Calculated properties

[HSE] monoclinic Zn2GaPN4 (space group Pc, no. 7): electron Fermi-surface complexity factor calculated with the HSE06 hybrid functional = 1, m_e* (HSE06, lightest direction) = 0.31 m_0, effective mass m* of electrons along the axis of largest mass from the HSE06 hybrid functional = 0.33 m_0, smallest HSE06-calculated vertical energy difference between the electron band and the next band near the CB edge = 2 eV, assured electron complexity factor (HSE06) = 1, assured DOS mass m_d* for electrons from HSE06 = 0.31 m_0
[r2SCAN+U, scaled to measurement] Zn3Sb2O3F6 (space group I-43m): photoluminescence (PL) emission energy of divalent manganese from r2SCAN with a Hubbard U correction = 2.49 eV
[r2SCAN+rVV10] NaLaSe2 (space group I41/amd): computed E_gap = 2.36 eV
[r2SCAN+rVV10] MnBrCl (space group Pmmn), (001) surface: ionisation energy = 7.16 eV
[r²SCAN] CsBa2ReO6 (space group P21/c): magnetization M = 0.00 μB per atom
[r²SCAN] triclinic Li4Sr4Ga3AlN8 (space group P1, no. 1): average volume per atom = 13.0 Å³ per atom
[r2SCAN+U] Tl2Mo3O12 (space group R-3): density = 4.38 g/cm³, energy relative to competing phases = 10 meV per atom
[G0W0@r2SCAN] trigonal LaTiTaO6 (space group P312, no. 149): computed smallest vertical QP gap minus fundamental QP gap (G₀W₀ without e–h interaction) = 0.08 eV
[HSE] Sr2Bi2O5 (space group Pnma): computed smallest direct band-gap energy E_g,dir = 3.33 eV, computed electronic band gap E_g with SOC included = 3.22 eV, density = 6.48 g/cm³; vs observed: Sr2Bi2O5 (phase not stated): density = 6.628 g/cm³ (from XRD lattice parameters)
[r²SCAN] tetragonal BaNi2P4, (312) surface, no spin: workfunction = 3.51 eV
[r2SCAN+rVV10] CsAgTe (space group Pmma), (001) surface: surface energy σ = 0.18 J m⁻²
[HSE] rhombohedral MgGa2Si(BO3)4 (space group R-3, no. 148): computed electronic band gap E_g with SOC included = 5.88 eV